Relaxed structures from a DFT study of a Ga dangling bond (backed by three N) near the interface of SiO2 on the polar faces of Al0.25Ga0.75N

They can include metastable forms and reference structures, such as a clean host or a free molecule. Learned potentials proposed many of the starting structures, and made any amorphous part.

A reaction's end (Al20ClGa59H7N75O74Si33), relaxed in r2SCAN:
269
Lattice="11.4786 0 0 -0.4415 11.4701 0 0.8757 -0.6175 24.9292" pbc="T T T"
N 2.247 8.841 0.439
N 8.442 7.181 0.502
N 4.565 11.058 0.575
N 9.347 4.158 0.674
N 6.192 4.894 0.739
N 3.244 5.717 0.705
N 0.106 6.446 0.685
N 5.373 7.929 0.673
N 0.98 3.394 0.835
N 10.699 9.561 0.832
N 7.724 10.32 0.831
N 1.818 0.412 0.858
N 10.318 1.137 0.924
N 7.167 1.903 0.859
N 4.076 2.698 0.952
Ga 1.867 7.029 1.25
Ga 10.24 7.711 1.226
Ga 4.042 9.294 1.205
Ga 6.733 0.083 1.337
Ga 3.685 0.847 1.295
Ga 11.1 4.699 1.323
Ga 7.978 5.406 1.252
Ga 7.162 8.513 1.304
Al 0.994 10.064 1.272
Al 0.538 1.658 1.449
Ga 8.953 2.394 1.395
Ga 2.729 3.977 1.417
Al 4.967 6.173 1.367
Al 9.428 10.855 1.418
Ga 5.854 3.17 1.492
N 7.973 5.445 3.236
N 1.914 7.007 3.237
N 10.215 7.716 3.201
N 7.096 8.48 3.248
N 4.048 9.222 3.205
N 1.04 9.98 3.188
N 6.707 0.088 3.288
N 3.664 0.851 3.272
N 0.569 1.646 3.311
N 8.909 2.408 3.337
N 11.11 4.687 3.27
N 4.947 6.215 3.268
N 9.381 10.794 3.293
N 5.846 3.205 3.405
N 2.747 3.995 3.351
Ga 10.719 9.498 3.845
Ga 1.888 0.326 3.864
Ga 10.261 1.127 3.904
Ga 4.058 2.649 3.937
Ga 0.972 3.437 3.939
Ga 9.333 4.21 3.915
Al 6.257 4.972 3.916
Al 3.203 5.744 3.898
Ga 0.107 6.477 3.859
Ga 8.452 7.219 3.878
Al 5.361 7.984 3.857
Al 2.322 8.754 3.861
Ga 7.593 10.272 3.893
Ga 4.507 11.016 3.907
Ga 7.145 1.872 3.955
N 1.869 0.333 5.81
N 10.248 1.119 5.836
N 6.258 4.964 5.812
N 3.17 5.746 5.8
N 0.126 6.442 5.83
N 8.452 7.237 5.83
N 5.345 8.019 5.77
N 2.341 8.726 5.78
N 10.701 9.503 5.794
N 7.542 10.303 5.845
N 7.12 1.835 5.891
N 4.046 2.64 5.88
N 0.932 3.443 5.872
N 9.379 4.216 5.864
N 4.522 10.998 5.877
Ga 0.545 1.619 6.448
Ga 8.91 2.4 6.438
Al 11.12 4.695 6.449
Al 1.867 6.977 6.406
Ga 10.236 7.721 6.428
Al 4.065 9.24 6.446
Ga 0.997 10.01 6.419
Ga 9.347 10.787 6.394
Al 6.69 0.083 6.462
Ga 3.627 0.834 6.474
Ga 5.826 3.18 6.487
Ga 2.72 3.954 6.458
Ga 8.01 5.458 6.506
Ga 4.943 6.239 6.501
Ga 7.107 8.499 6.476
N 11.12 4.666 8.338
N 1.872 6.952 8.297
N 9.33 10.788 8.318
N 6.677 0.101 8.355
N 3.585 0.867 8.445
N 0.569 1.568 8.393
N 8.9 2.393 8.358
N 5.787 3.215 8.447
N 2.751 3.907 8.398
N 10.205 7.732 8.375
N 7.067 8.469 8.446
N 4.092 9.204 8.362
N 0.991 10.055 8.374
N 7.961 5.436 8.464
N 4.994 6.233 8.489
Ga 10.224 1.105 8.938
Ga 0.094 6.462 8.942
Ga 10.664 9.54 8.926
Al 1.847 0.322 8.993
Ga 7.136 1.898 9.015
Al 4.046 2.661 8.957
Ga 0.968 3.383 9.018
Ga 9.347 4.167 9.012
Ga 2.295 8.725 8.971
Ga 7.57 10.279 8.971
Ga 4.49 11.006 9.001
Al 6.247 4.94 9.135
Ga 3.199 5.691 9.051
Ga 8.441 7.225 9.082
Al 5.354 7.992 9.14
N 10.217 1.124 10.847
N 4.022 2.656 10.823
N 1.835 0.297 10.945
N 9.359 4.107 10.929
N 0.124 6.49 10.871
N 2.263 8.67 10.908
N 10.632 9.58 10.858
N 7.581 10.291 10.889
N 7.197 1.9 10.956
N 0.932 3.301 10.968
N 3.164 5.694 11.003
N 4.453 10.983 10.992
N 6.259 4.919 11.095
N 8.481 7.23 11.069
N 5.301 8.057 11.117
Ga 3.631 0.883 11.311
Ga 6.691 0.117 11.519
Al 0.47 1.53 11.511
Al 8.95 2.368 11.549
Ga 11.127 4.665 11.496
Al 1.846 6.919 11.469
Ga 10.29 7.775 11.494
Ga 0.942 9.943 11.522
Ga 9.313 10.845 11.465
Ga 5.779 3.07 11.614
Ga 2.699 3.87 11.644
Ga 8.09 5.386 11.696
Ga 7.145 8.549 11.685
Al 3.893 9.284 11.704
Ga 4.928 6.21 11.791
O 11.69 0.994 13.14
O 5.289 2.179 13.16
O 9.291 2.192 13.245
H 2.713 3.798 13.176
O 11.252 5.152 13.235
O 6.862 -0.12 13.28
O 1.924 6.75 13.292
O 3.047 9.495 13.255
O 8.585 5.265 13.435
O 7.567 8.927 13.436
Cl 11.321 8.759 13.459
O 5.012 6.189 13.638
O 9.05 11.1 13.678
H 2.228 5.97 13.826
H 1.172 7.152 13.77
Si 10.286 1.127 13.931
Si 7.497 10.428 14.017
Si 9.989 5.229 14.216
Si 5.369 2.421 14.749
Si 3.215 9.331 14.869
O 6.468 3.611 14.973
Si 4.362 6.394 15.097
O 3.852 2.79 15.216
O 3.077 5.319 15.185
O 10.091 6.581 15.158
O 3.695 7.847 15.228
O 4.348 10.41 15.168
O 10.197 4.031 15.276
O 10.69 1.5 15.456
O 7.012 10.528 15.561
O 5.874 1.215 15.699
O 1.247 3.316 15.665
Si 2.784 3.826 15.826
O 1.898 9.55 15.823
Si 5.976 -0.368 15.984
Si 11.162 2.976 16
O 7.915 5.552 16.105
Si 7.281 4.045 16.294
O 5.312 6.313 16.421
Si 9.063 6.699 16.394
O 8.706 8.286 16.613
O 10.946 9.735 16.747
O 8.318 2.931 16.843
Si 1.018 9.447 17.19
O 3.096 3.959 17.38
O 6.188 4.152 17.498
Si 9.507 9.431 17.46
O 5.227 10.711 17.508
O 10.813 3.043 17.591
O 9.666 6.256 17.836
O 8.597 10.746 17.78
Si 5.79 5.678 17.858
O 1.101 7.993 17.961
Si 9.281 2.944 18.161
O 1.532 10.586 18.248
O 7.104 6.282 18.641
Si 3.235 4.699 18.789
O 4.531 5.677 18.858
O 9.93 8.922 18.945
O 9.134 1.595 19.016
O 1.94 5.634 18.997
Si 8.636 5.796 19.01
Si 5.537 -0.345 19.056
Si 8.582 0.088 19.138
O 8.827 4.185 19.115
O 4.559 0.949 19.183
Si 1.472 7.144 19.318
O 7.017 0.135 19.451
Si 1.771 -0.314 19.765
O 3.438 3.484 19.813
O 2.134 1.25 19.94
O 4.587 9.794 19.861
O 2.701 7.922 20.015
Si 3.617 1.912 20.102
O 11.288 10.888 20.204
Si 10.065 9.849 20.277
O 9.068 6.501 20.389
O 11.716 6.908 20.364
O 8.767 10.783 20.42
Si 3.368 9.196 20.753
O 2.266 10.379 20.828
Si 10.335 7.145 21.159
O 10.218 8.737 21.418
O 4.312 1.951 21.555
O 5.737 -0.237 22.099
O 3.66 8.716 22.286
Si 5.21 1.178 22.625
O 10.188 6.48 22.668
O 6.151 8.634 23.143
O 5.32 4.187 23.222
O 1.552 7.308 23.21
O 11.47 4.235 23.28
O 2.719 4.71 23.322
O 6.415 1.939 23.404
O 10.134 1.911 23.374
O 8.751 4.118 23.361
O 7.391 6.259 23.389
O 1.5 0.886 23.483
O 4.66 6.608 23.52
O 8.72 8.333 23.542
Si 2.667 8.395 23.548
Ga 5.97 10.366 23.522
O 8.154 -0.559 23.56
O 10.291 10.362 23.628
O 4.081 0.656 23.748
Ga 6.99 3.728 23.724
Ga 1.148 5.573 23.659
Si 8.947 6.751 23.691
O 1.94 9.865 23.661
Si 10.17 3.457 23.785
Si 4.17 5.078 23.83
Si 6.13 7.233 23.823
Ga 11.234 0.604 23.873
Si 2.662 -0.054 24.026
Si 8.816 9.86 23.989
H 1.884 2.765 24.739
H 11.521 9.036 24.74
H 8 1.26 24.763
H 5.049 2.132 24.869

A reaction's end (Al20ClGa59H5N75O73Si33), relaxed in r2SCAN:
266
Lattice="11.4786 0 0 -0.4415 11.4701 0 0.8757 -0.6175 24.9292" pbc="T T T"
N 2.272 8.833 0.442
N 8.471 7.17 0.484
N 4.596 11.053 0.58
N 9.375 4.15 0.68
N 6.216 4.887 0.743
N 3.269 5.711 0.715
N 0.133 6.44 0.697
N 5.399 7.923 0.678
N 1.007 3.388 0.842
N 10.728 9.557 0.836
N 7.757 10.313 0.831
N 1.849 0.407 0.861
N 10.346 1.127 0.924
N 7.196 1.897 0.864
N 4.106 2.692 0.953
Ga 8.004 5.401 1.249
Ga 10.266 7.706 1.225
Ga 4.069 9.29 1.21
Ga 6.766 0.076 1.341
Ga 3.716 0.842 1.301
Ga 11.127 4.693 1.332
Ga 1.894 7.025 1.26
Ga 7.193 8.506 1.3
Al 1.024 10.059 1.277
Ga 8.984 2.385 1.398
Ga 2.757 3.97 1.422
Al 4.993 6.167 1.372
Al 9.457 10.848 1.427
Al 0.566 1.65 1.452
Ga 5.882 3.164 1.499
N 8.002 5.446 3.239
N 1.944 7.01 3.247
N 10.244 7.718 3.205
N 7.128 8.48 3.25
N 4.079 9.222 3.213
N 1.071 9.981 3.193
N 6.743 0.085 3.293
N 3.696 0.852 3.278
N 0.598 1.643 3.315
N 8.942 2.402 3.342
N 11.14 4.685 3.279
N 4.977 6.216 3.272
N 9.414 10.791 3.301
N 5.877 3.205 3.411
N 2.778 3.995 3.355
Ga 1.92 0.325 3.87
Ga 10.295 1.123 3.917
Ga 4.089 2.652 3.944
Ga 1.004 3.433 3.942
Ga 9.36 4.207 3.915
Al 6.285 4.975 3.922
Al 3.233 5.745 3.901
Ga 0.135 6.479 3.863
Ga 8.484 7.219 3.884
Al 5.392 7.984 3.863
Al 2.354 8.758 3.871
Ga 10.752 9.498 3.854
Ga 7.629 10.27 3.904
Ga 4.541 11.018 3.911
Ga 7.177 1.871 3.96
N 1.906 0.336 5.817
N 6.284 4.975 5.821
N 3.202 5.755 5.801
N 0.155 6.449 5.839
N 8.488 7.243 5.839
N 5.379 8.022 5.779
N 2.375 8.74 5.793
N 10.742 9.51 5.805
N 10.286 1.115 5.851
N 7.154 1.839 5.896
N 4.076 2.652 5.886
N 0.968 3.442 5.874
N 9.404 4.214 5.863
N 7.585 10.306 5.861
N 4.562 11.008 5.879
Ga 8.945 2.396 6.444
Al 11.149 4.691 6.436
Al 1.902 6.986 6.405
Ga 10.27 7.736 6.441
Ga 1.031 10.025 6.444
Ga 9.392 10.784 6.423
Al 6.729 0.087 6.472
Ga 3.664 0.843 6.477
Ga 0.585 1.62 6.462
Ga 5.859 3.185 6.489
Ga 2.751 3.97 6.468
Ga 8.041 5.461 6.507
Ga 4.965 6.246 6.519
Ga 7.139 8.503 6.487
Al 4.106 9.253 6.45
N 11.147 4.655 8.316
N 1.905 6.97 8.293
N 6.726 0.108 8.365
N 3.631 0.891 8.435
N 0.616 1.57 8.408
N 8.938 2.384 8.364
N 5.825 3.224 8.447
N 2.779 3.941 8.41
N 10.242 7.757 8.395
N 4.144 9.229 8.363
N 1.034 10.082 8.412
N 9.39 10.778 8.357
N 7.989 5.442 8.466
N 5.004 6.245 8.522
N 7.101 8.474 8.46
Ga 0.124 6.45 8.892
Al 1.918 0.353 9.037
Ga 10.273 1.106 8.959
Ga 7.171 1.907 9.02
Al 4.074 2.683 8.956
Ga 1.002 3.388 9.021
Ga 9.378 4.164 8.998
Ga 2.35 8.743 8.95
Ga 10.728 9.548 9.003
Ga 7.616 10.283 8.987
Ga 4.527 11.042 9.013
Al 6.269 4.949 9.137
Ga 3.2 5.72 9.104
Ga 8.475 7.229 9.08
Al 5.386 8.008 9.157
N 4.039 2.723 10.801
N 0.134 6.451 10.795
N 10.27 1.117 10.867
N 9.385 4.096 10.908
N 2.347 8.701 10.873
N 7.648 10.288 10.903
N 1.936 0.351 10.995
N 7.226 1.913 10.972
N 0.962 3.303 10.964
N 10.735 9.572 11.004
N 4.512 11.035 10.988
N 6.269 4.929 11.094
N 3.109 5.771 11.105
N 8.518 7.226 11.07
N 5.335 8.079 11.148
Ga 6.753 0.116 11.519
Ga 3.75 0.973 11.474
Al 0.525 1.539 11.54
Al 8.988 2.366 11.548
Ga 11.152 4.649 11.47
Al 1.763 7.027 11.474
Ga 10.34 7.726 11.465
Ga 9.373 10.842 11.515
Ga 5.785 3.075 11.594
Ga 1.097 9.996 11.551
Ga 2.701 3.902 11.681
Ga 8.109 5.374 11.669
Ga 7.19 8.547 11.695
Al 3.945 9.354 11.681
Ga 4.927 6.221 11.814
O 5.115 1.994 13.055
O 11.723 1.004 13.172
O 9.298 2.154 13.244
H 2.727 3.718 13.196
O 11.309 5.135 13.205
O 2.983 9.769 13.18
O 6.928 -0.136 13.282
Cl 0.506 8.053 13.29
O 8.627 5.193 13.386
O 7.626 8.903 13.446
O 5.035 6.031 13.636
O 9.114 11.059 13.675
Si 10.305 1.112 13.941
Si 7.552 10.403 14.025
Si 10.032 5.208 14.171
Si 5.252 2.252 14.668
O 3.327 7.662 14.706
Si 3.164 9.259 14.743
O 6.419 3.399 14.825
Si 4.203 6.328 14.987
O 10.044 6.573 15.091
O 4.577 9.906 15.115
O 3.775 2.671 15.185
O 10.189 4.018 15.243
O 3.062 5.191 15.243
O 10.632 1.47 15.481
O 5.668 0.981 15.561
O 7.074 10.524 15.571
O 1.195 3.224 15.676
Si 2.735 3.721 15.835
O 1.985 9.574 15.83
O 7.791 5.565 15.933
Si 5.523 10.911 15.931
Si 11.108 2.953 16.008
Si 7.169 4.045 16.116
O 5.125 6.537 16.343
Si 8.975 6.675 16.288
O 8.692 8.275 16.551
O 10.977 9.675 16.669
O 8.195 2.98 16.776
O 5.989 4.237 17.217
Si 1.043 9.413 17.159
O 3.007 3.782 17.407
Si 9.531 9.4 17.389
O 5.123 10.627 17.455
O 10.693 3.058 17.58
Si 5.656 5.751 17.691
O 9.537 6.179 17.729
O 8.648 10.734 17.709
O 1.129 7.952 17.913
Si 9.146 2.959 18.103
O 1.513 10.552 18.237
O 6.988 6.28 18.505
O 4.44 5.653 18.74
Si 3.181 4.625 18.753
O 8.995 1.592 18.929
Si 8.506 5.785 18.923
O 9.953 8.907 18.88
Si 5.489 -0.419 19.005
O 1.884 5.564 18.97
Si 8.557 0.051 19.052
O 8.662 4.174 19.078
O 4.557 0.906 19.163
Si 1.437 7.086 19.279
O 6.992 0.005 19.353
Si 1.761 -0.348 19.755
O 3.454 3.461 19.826
O 4.54 9.735 19.832
O 2.143 1.212 19.938
O 2.651 7.852 20.02
Si 3.627 1.88 20.09
Si 10.048 9.833 20.22
O 11.276 10.869 20.191
O 8.973 6.514 20.282
O 11.641 6.877 20.283
O 8.759 10.779 20.343
Si 3.331 9.134 20.736
O 2.237 10.322 20.817
Si 10.254 7.119 21.072
O 10.151 8.711 21.356
O 4.336 1.914 21.537
O 5.766 -0.258 22.092
O 3.657 8.672 22.267
Si 5.238 1.157 22.614
O 10.124 6.445 22.576
O 6.156 8.626 23.149
O 5.333 4.167 23.235
O 1.548 7.306 23.227
O 11.474 4.255 23.283
O 2.737 4.698 23.334
O 6.442 1.924 23.391
O 10.173 1.907 23.377
O 8.766 4.101 23.373
O 7.395 6.247 23.387
O 1.531 0.878 23.489
O 4.674 6.595 23.528
O 8.739 8.322 23.545
Si 2.682 8.38 23.549
Ga 6 10.36 23.524
O 8.185 -0.569 23.56
O 10.322 10.348 23.615
O 4.114 0.645 23.747
Ga 7.006 3.711 23.727
Ga 1.173 5.567 23.671
Si 8.954 6.736 23.668
O 1.975 9.859 23.662
Si 10.191 3.452 23.791
Si 4.189 5.066 23.841
Si 6.142 7.225 23.829
Ga 11.264 0.591 23.872
Si 2.695 -0.061 24.029
Si 8.849 9.85 23.987
H 1.912 2.76 24.745
H 11.55 9.033 24.744
H 8.028 1.254 24.767
H 5.076 2.123 24.87

A reaction's end (Al20ClGa59H7N75O74Si33), relaxed in HSE06:
269
Lattice="11.4786 0 0 -0.4415 11.4701 0 0.8757 -0.6175 24.9292" pbc="T T T"
N 8.471 7.178 0.491
N 2.276 8.843 0.456
N 4.595 11.058 0.589
N 9.375 4.159 0.684
N 6.214 4.893 0.747
N 3.271 5.718 0.714
N 0.137 6.448 0.7
N 5.399 7.93 0.685
N 1.006 3.395 0.847
N 10.727 9.562 0.844
N 7.754 10.317 0.846
N 1.851 0.415 0.875
N 10.342 1.137 0.933
N 7.193 1.904 0.871
N 4.103 2.695 0.957
Ga 8.001 5.408 1.248
Ga 10.267 7.712 1.227
Ga 4.07 9.297 1.216
Ga 6.764 0.083 1.345
Ga 3.716 0.847 1.309
Ga 11.127 4.7 1.331
Ga 1.896 7.032 1.26
Ga 7.192 8.509 1.302
Al 1.021 10.067 1.279
Ga 8.98 2.395 1.4
Ga 2.758 3.976 1.419
Al 4.993 6.173 1.372
Al 9.457 10.855 1.428
Al 0.563 1.657 1.456
Ga 5.878 3.171 1.501
N 7.997 5.449 3.235
N 1.94 7.013 3.245
N 10.239 7.719 3.204
N 7.123 8.482 3.249
N 4.075 9.226 3.213
N 1.067 9.983 3.194
N 6.737 0.089 3.294
N 3.693 0.856 3.282
N 0.594 1.646 3.317
N 8.935 2.407 3.341
N 11.135 4.69 3.277
N 4.972 6.219 3.27
N 9.409 10.794 3.301
N 5.871 3.208 3.411
N 2.773 4 3.351
Ga 10.747 9.5 3.846
Ga 1.916 0.328 3.865
Ga 10.288 1.127 3.907
Ga 4.083 2.658 3.941
Ga 0.999 3.44 3.935
Ga 9.354 4.211 3.909
Al 6.28 4.977 3.916
Al 3.229 5.749 3.897
Ga 0.132 6.481 3.858
Ga 8.476 7.221 3.878
Al 5.387 7.986 3.858
Al 2.35 8.759 3.866
Ga 7.621 10.273 3.896
Ga 4.537 11.02 3.909
Ga 7.171 1.874 3.956
N 1.897 0.336 5.81
N 10.276 1.116 5.84
N 6.274 4.973 5.813
N 3.194 5.754 5.795
N 0.148 6.449 5.831
N 8.478 7.242 5.83
N 5.371 8.02 5.77
N 2.366 8.739 5.786
N 10.732 9.509 5.796
N 7.144 1.839 5.888
N 4.066 2.652 5.881
N 0.961 3.443 5.865
N 9.395 4.214 5.855
N 7.574 10.305 5.851
N 4.552 11.008 5.873
Ga 0.574 1.621 6.444
Ga 8.934 2.395 6.431
Al 11.141 4.69 6.424
Al 1.895 6.984 6.393
Ga 10.259 7.734 6.425
Al 4.099 9.251 6.436
Ga 1.02 10.023 6.429
Ga 9.38 10.785 6.404
Al 6.719 0.086 6.461
Ga 3.655 0.843 6.467
Ga 5.849 3.184 6.479
Ga 2.742 3.969 6.459
Ga 8.03 5.46 6.494
Ga 4.957 6.245 6.507
Ga 7.13 8.503 6.473
N 8.922 2.38 8.349
N 11.135 4.652 8.302
N 1.898 6.968 8.281
N 4.134 9.225 8.345
N 9.373 10.776 8.335
N 6.71 0.105 8.352
N 3.618 0.885 8.425
N 0.6 1.57 8.387
N 5.811 3.218 8.434
N 2.767 3.938 8.401
N 7.974 5.435 8.45
N 10.227 7.749 8.377
N 7.092 8.47 8.441
N 1.018 10.075 8.396
N 4.993 6.24 8.506
Ga 10.257 1.102 8.934
Al 4.063 2.681 8.942
Ga 0.114 6.448 8.866
Ga 2.344 8.742 8.929
Al 1.897 0.351 9.003
Ga 7.156 1.902 9.007
Ga 0.99 3.384 9.002
Ga 9.363 4.159 8.977
Ga 10.703 9.541 8.97
Ga 7.6 10.279 8.967
Ga 4.516 11.032 8.996
Al 6.255 4.942 9.124
Ga 3.192 5.717 9.09
Ga 8.459 7.22 9.062
Al 5.378 8.003 9.137
N 10.25 1.108 10.837
N 4.027 2.708 10.79
N 0.126 6.451 10.767
N 0.944 3.3 10.944
N 9.37 4.091 10.885
N 2.334 8.71 10.855
N 7.629 10.282 10.88
N 1.907 0.342 10.958
N 7.207 1.901 10.954
N 8.506 7.212 11.049
N 10.699 9.561 10.965
N 4.49 11.022 10.972
N 6.249 4.917 11.077
N 3.097 5.768 11.089
N 5.33 8.072 11.112
Ga 3.714 0.952 11.406
Ga 11.136 4.649 11.441
Al 1.753 7.029 11.442
Ga 10.325 7.714 11.431
Ga 6.733 0.106 11.505
Al 0.499 1.536 11.507
Al 8.972 2.357 11.517
Ga 1.046 9.99 11.46
Ga 9.349 10.84 11.495
Ga 5.771 3.063 11.592
Ga 8.089 5.361 11.648
Ga 2.686 3.893 11.66
Ga 7.179 8.539 11.666
Al 3.944 9.332 11.679
Ga 4.919 6.224 11.788
O 11.701 0.983 13.129
O 5.131 2.029 13.068
O 9.284 2.136 13.206
H 2.713 3.685 13.176
O 11.256 5.183 13.162
Cl 0.504 8.079 13.247
O 3.08 9.648 13.221
O 6.897 -0.192 13.259
O 8.581 5.144 13.369
O 7.637 8.882 13.413
O 5.056 6.133 13.607
O 9.095 11.05 13.622
Si 10.29 1.099 13.904
Si 7.545 10.376 13.994
Si 9.989 5.181 14.139
Si 5.258 2.227 14.684
Si 3.198 9.194 14.796
O 6.41 3.384 14.871
O 3.293 7.594 14.851
Si 4.236 6.287 14.986
O 3.166 5.08 15.141
O 9.983 6.559 15.05
O 10.216 3.98 15.178
O 4.599 9.835 15.209
O 3.796 2.595 15.256
O 10.618 1.45 15.441
O 5.704 0.934 15.529
O 7.102 10.494 15.546
O 1.245 3.068 15.6
Si 2.737 3.68 15.829
H 0.693 6.274 15.798
O 1.993 9.559 15.846
Si 11.15 2.926 15.949
O 7.787 5.535 15.948
Si 5.559 10.882 15.944
Si 7.178 4.01 16.148
O 5.177 6.459 16.332
Si 8.944 6.668 16.272
O 0.82 5.646 16.51
O 8.699 8.264 16.561
O 10.997 9.644 16.7
O 8.237 2.962 16.77
H 11.533 5.761 17.078
Si 1.073 9.437 17.19
O 6.038 4.191 17.285
O 2.96 3.835 17.402
Si 9.542 9.387 17.403
O 10.742 3.054 17.525
O 5.213 10.649 17.488
Si 5.693 5.716 17.703
O 9.566 6.168 17.694
O 8.656 10.718 17.718
O 1.185 8.027 18.027
Si 9.21 2.947 18.075
O 1.529 10.623 18.216
O 7.033 6.257 18.506
O 4.466 5.655 18.733
Si 3.197 4.641 18.757
O 9.071 1.587 18.909
Si 8.552 5.766 18.912
O 9.948 8.898 18.896
Si 5.546 -0.399 19.032
Si 8.597 0.062 19.056
O 8.74 4.162 19.055
O 1.936 5.584 19.105
O 4.587 0.902 19.184
O 7.039 0.052 19.39
Si 1.506 7.117 19.357
Si 1.792 -0.329 19.75
O 3.507 3.455 19.796
O 4.605 9.754 19.864
O 2.166 1.228 19.951
Si 3.654 1.885 20.092
O 2.736 7.858 20.089
Si 10.072 9.833 20.224
O 11.319 10.841 20.195
O 9.035 6.494 20.261
O 11.688 6.921 20.337
O 8.804 10.802 20.346
Si 3.39 9.166 20.766
O 2.283 10.34 20.794
Si 10.277 7.13 21.084
O 10.139 8.717 21.366
O 4.342 1.928 21.547
O 5.784 -0.232 22.114
O 3.682 8.736 22.314
Si 5.234 1.172 22.629
O 10.119 6.459 22.584
O 5.352 4.214 23.222
O 1.583 7.31 23.236
O 6.174 8.635 23.163
O 11.474 4.277 23.296
O 2.751 4.704 23.34
O 10.185 1.926 23.382
O 6.419 1.95 23.417
O 8.769 4.112 23.385
O 7.398 6.261 23.397
O 1.53 0.884 23.516
O 4.671 6.622 23.542
Ga 6.003 10.367 23.535
O 8.186 -0.562 23.587
O 8.741 8.332 23.563
Si 2.695 8.397 23.571
O 10.319 10.357 23.647
Ga 7.008 3.73 23.731
Ga 1.19 5.574 23.674
Si 8.954 6.747 23.677
O 1.962 9.863 23.692
O 4.109 0.643 23.751
Si 10.195 3.468 23.797
Si 4.198 5.086 23.84
Si 6.146 7.235 23.838
Ga 11.261 0.601 23.881
Si 2.692 -0.056 24.046
Si 8.847 9.856 24.007
H 8.023 1.26 24.777
H 1.908 2.755 24.753
H 11.549 9.048 24.755
H 5.084 2.118 24.876
